DFT results

Crystal, Space group, Case, Functional, Strain-induced change in total energy [meV atom⁻¹], Mean in-plane stress (negative in compression) [GPa]
Sn3GeSi2N8, "Pm, no. 6", under biaxial strain of -0.8% in the (010) plane, DFT-PBE, 1.949, -2.620